Simulation summary

* chalcopyrite AuInTe2: GGA-PBEsol E_form -0.2 eV per atom
* F [Cmce]: LDA (remark: doubtful: it relaxed to a cell whose proportions differ from the given one's by over 8%; without LO-TO splitting) top zone-centre optical mode 958 cm⁻¹
* Cs2PbS2O8 [R-3m]: GGA-PBEsol hole eff. mass (directional harmonic avg.) 2.814 m0, Hill shear modulus 10.95 GPa, Hill-averaged Young's modulus 29.26 GPa, second-order elastic constant C11 54.58 GPa, second-order elastic constant C12 37.97 GPa, second-order elastic constant C13 16.88 GPa
* Ti2SnS2Se4 [P3m1]: r2SCAN+D3(BJ) calculated energy gap 0.0 eV